DFT results

PBEsol gives Ti3Co4Ag in C2/m a density of states within about 0.4 eV of the Fermi energy of 0.792 states/eV per atom. r²SCAN gives the (11-20) surface of Sc4PtNi3 in R-3m (8.9 Å film) a mean NN distance of 2.608 angstrom, a slab thickness between the outermost nuclei of 6.846 angstrom and a minimum nearest-neighbour distance of 2.517 angstrom. r2SCAN+SOC gives Ta incorporated on the Ge sublattice in Ni₂Ge in #194 (dopant: Ta, 8.33%) a density of states within about 0.4 eV of the Fermi energy of 0.538 states/eV per atom. HSE06 predicts that a neutral H interstitial in BaTi2AlO6 in Cm (30-atom cell, from the pure elements) (remark: doubtful: it includes the strain energy of another functional's geometry) has a defect formation enthalpy ΔHf of 1.9 eV. SevenNet-0 (machine-learned potential) gives Ba2CaRuO6 in I4/m (remark: not the ground state) a ΔHf of -2.2 eV/atom. PBEsol gives a neutral Fe-on-Al antisite defect in Fe₂ZnAl in #139 (36 atoms per supercell) a density of states within about 0.4 eV of the Fermi energy of 0.745 states/eV per atom, a spin polarization ratio near the Fermi energy of -53.94 %, a net spin magnetization integrated over the cell of 39.55 μB and a maximum atom-resolved spin moment of 2.366 μB. LDA predicts that the (11-20) surface of Hf4InC2As in P-6m2 (8.3 Å film) has a density of states within about 0.2 eV of the Fermi energy of 0.478 states/eV per atom. LDA gives Mg₅Zn₂In in #69 a density of states within about 0.4 eV of the Fermi energy of 0.378 states/eV per atom.